{"formula": "Ru (0001), bare", "case": "reaction H2 → H* + H*, 1.01 nm² periodic slab, gas held at 10 Pa", "xc": "transition-state theory on r²SCAN+rVV10", "remark": "this method missed its lab check on barriers", "log10 of the reverse rate constant in s⁻¹ at 250 °C": 7.4, "log10 of the reactive sticking probability at 250 °C": 0.0}
{"formula": "amorphous HfO2 with 6.7 OH per nm²", "case": "reaction O-H* + Hf(OtBu)4 → O-Hf(OtBu)3* + tBuOH (Hf(OtBu)4 = tetrakis(tert-butoxo)hafnium) at a full inhibitor layer of (dimethylamino)trimethylsilane (bound by SiMe3(NMe2) + H* → SiC3H9* + C2H7N; 2.5 per nm²), 1.19 nm² cell, gas at 10 Pa", "xc": "transition-state theory on optB88-vdW//r²SCAN+rVV10", "remark": "not checked against measurements; a surface atom is drawn up, over an unknown barrier; from a constrained structure, not a true saddle; one patch of a glass that a learned potential made; the top may be a constrained point on the way into the layer; with estimated vibrations", "log10 of the reverse rate constant in s⁻¹ at 250 °C": 10.1, "log10 of the reactive sticking probability at 250 °C": -11.6}
{"formula": "a-Al2O3 with an OH site density of 7.2 sites/nm²", "case": "reaction [C6H5N]H* + Ru(EtCp)2 → [C6H5N]Ru(EtCp)* + EtCpH (Ru(EtCp)2 = bis(ethylcyclopentadienyl)ruthenium) at a full inhibitor layer of aniline (bound by aniline + OH* → C6H6N* + H2O; 4.5 per nm²), less one molecule per cell,, 1.11 nm² periodic slab, gas held at 10 Pa", "xc": "transition-state theory on optB88-vdW//r²SCAN+rVV10", "remark": "not checked against measurements; a higher saddle may lie on the way; one patch of a glass that a learned potential made; the slab has a lower form; with estimated vibrations", "log10 of the reverse rate constant in s⁻¹ at 250 °C": 3.7, "log10 of the reactive sticking probability at 250 °C": -34.0}
{"formula": "a-SiO2 with an OH site density of 4.1 sites/nm²", "case": "reaction O-H* + HfCp(NMe2)3 → O-Hf(C5H5)(NMe2)2* + HNMe2 (HfCp(NMe2)3 = (cyclopentadienyl)tris(dimethylamido)hafnium) at a full inhibitor layer of methanesulfonic acid (bound by MeSO3H + OH* → CH3SO3* + H2O; 3.4 per nm²), less one molecule per cell,, 1.45 nm² periodic slab, gas held at 10 Pa", "xc": "transition-state theory on r²SCAN+rVV10", "remark": "not checked against measurements; a spectator ligand has slipped on or left its metal; an unconfirmed saddle; one patch of a glass that a learned potential made; the slab has a lower form; with estimated vibrations", "log10 of the reverse rate constant in s⁻¹ at 250 °C": 10.9}
{"formula": "bare TiN(100)", "case": "reaction [C4H9S]* + HfCl4 → Cl* + [C4H9S]HfCl3 at a full inhibitor layer of butanethiol (bound by BuSH → C4H9S* + ½ H2; 5.6 per nm²), less one molecule per cell,, 1.78 nm² cell, gas at 10 Pa", "xc": "transition-state theory on r²SCAN+rVV10", "remark": "not checked against measurements; from a constrained structure, not a true saddle; in the adsorbed product the ligand only bridges to the surface; other bonds change too; the constraint may raise the top; the products lie above the transition state; the reference layer relaxed to a lower form; with estimated vibrations", "log10 of the reverse rate constant in s⁻¹ at 250 °C": 8.2}
{"formula": "W (110), bare", "case": "reaction MoCl5 → MoCl4* + Cl* at a full inhibitor layer of pyridine (bound by pyridine → C5H4N* + ½ H2; 4.7 per nm²), 1.48 nm² periodic slab, gas held at 10 Pa", "xc": "transition-state theory on optB88-vdW//r²SCAN+rVV10", "remark": "not checked against measurements; each molecule is taken to wait as the bound ion; from a constrained structure, not a true saddle; the inhibitors move aside, over an unknown barrier; the top may be a constrained point on the way into the layer; with estimated vibrations", "log10 of the reverse rate constant in s⁻¹ at 400 °C": 11.5}
{"formula": "AlN(0001) surface terminated by NH2 on three quarters of the top Al and by NH3 on the remaining quarter", "case": "reaction N-H* + MoO2Cl2 → N-MoO2Cl* + HCl, 1.00 nm² periodic slab, gas held at 10 Pa", "xc": "transition-state theory on rev-vdW-DF2//r²SCAN+rVV10", "remark": "this method missed its lab check on sticking probabilities; a higher saddle may lie on the way; a lower path may exist; other bonds change too; the adsorbed by-product has given its proton to another atom; the polar slab has an unscreened field; the saddle may be that of another motion", "log10 of the reverse rate constant in s⁻¹ at 250 °C": 2.9}
{"formula": "amorphous Si3N4 film surface with NH2 and NH site densities of 4.3 and 4.3 nm⁻², respectively", "case": "reaction N-H* + AlCl3 → N-AlCl2* + HCl, 1.16 nm² periodic slab, gas held at 10 Pa", "xc": "transition-state theory on rev-vdW-DF2//r²SCAN+rVV10", "remark": "this method missed its lab check on sticking probabilities; its edge-sharing tetrahedra may be unusually reactive; one patch of a glass that a learned potential made; the adsorbed by-product has given its proton to another atom; the slab has a lower form", "log10 of the reverse rate constant in s⁻¹ at 250 °C": 8.7}
{"formula": "Cu2O(100) with 5.6 bridging OH/nm² (model of native copper oxide)", "case": "reaction [C4H9S]* + MoCl5 → Cl* + [C4H9S]MoCl4 at a full inhibitor layer of butanethiol (bound by BuSH + OH* → C4H9S* + H2O; 5.6 per nm²), 1.43 nm² periodic slab, gas held at 10 Pa", "xc": "transition-state theory on rev-vdW-DF2//r²SCAN+rVV10", "remark": "not checked against measurements; a higher saddle may lie on the way; a surface atom is drawn up, over an unknown barrier; from a constrained structure, not a true saddle; includes a rearrangement of the surface; other bonds change too; the top may be a constrained point on the way into the layer; with estimated vibrations", "log10 of the reverse rate constant in s⁻¹ at 400 °C": 6.2}
{"formula": "bare Pnma-NiSi(010) (b < a, c)", "case": "reaction HfCl4 → HfCl3* + Cl* (with further changes of bonds), 1.13 nm² periodic slab, gas held at 10 Pa", "xc": "transition-state theory on rev-vdW-DF2//r²SCAN+rVV10", "remark": "this method missed its lab check on sticking probabilities; other bonds change too; the product is barely a minimum; the slab has a lower form", "log10 of the reverse rate constant in s⁻¹ at 250 °C": 12.2}
{"formula": "Mo (110), bare", "case": "reaction MoO2Br2 → MoOBr2* + O* at a full inhibitor layer of acetylacetone (enol) (bound by Hacac → C5H7O2* + ½ H2; 3.3 per nm²), 1.54 nm² periodic slab, gas held at 10 Pa", "xc": "transition-state theory on rev-vdW-DF2//r²SCAN+rVV10", "remark": "not checked against measurements; from a constrained structure, not a true saddle; its electronic state is in doubt; the top may be a constrained point on the way into the layer; with estimated vibrations", "log10 of the reverse rate constant in s⁻¹ at 400 °C": 5.4}
{"formula": "Cu (111), bare", "case": "reaction [C6H12S]H* + RuO4 → [C6H12S]ORuO2(OH)* at a full inhibitor layer of hexanethiol (bound by HexSH → C6H13S* + ½ H2; 6.1 per nm²), 1.48 nm² periodic slab, gas held at 10 Pa", "xc": "transition-state theory on rev-vdW-DF2//r²SCAN+rVV10", "remark": "not checked against measurements; from a constrained structure, not a true saddle; other bonds change too; the top may be a constrained point on the way into the layer; with estimated vibrations", "log10 of the reverse rate constant in s⁻¹ at 250 °C": -7.3}
{"formula": "Pt (111), bare", "case": "reaction MoO2Cl2 → MoO2Cl* + Cl* at a full inhibitor layer of (dimethylamino)trimethylsilane (bound by SiMe3(NMe2) → SiC5H14N* + ½ H2; 1.8 per nm²), 1.67 nm² periodic slab, gas held at 10 Pa", "xc": "transition-state theory on rev-vdW-DF2//r²SCAN+rVV10", "remark": "not checked against measurements; with estimated vibrations", "log10 of the reverse rate constant in s⁻¹ at 400 °C": 11.8, "log10 of the forward rate per site in s⁻¹ at 400 °C, ignoring the reverse reaction": 3.8}
{"formula": "hydroxylated monoclinic ZrO2(-111), with 4.5 bridging OH per nm²", "case": "reaction O-H* + Hf(MeCp)2Me(OMe) → O-Hf(MeCp)2Me* + MeOH (Hf(MeCp)2Me(OMe) = methoxo(methyl)bis(methylcyclopentadienyl)hafnium), 1.33 nm² cell, gas at 10 Pa", "xc": "transition-state theory on ωB97M-V//r²SCAN+rVV10", "remark": "r2SCAN+rVV10 missed its lab check on sticking probabilities; a lower path may exist", "log10 of the reverse rate constant in s⁻¹ at 250 °C": 4.6, "log10 of the reactive sticking probability at 250 °C": 0.0}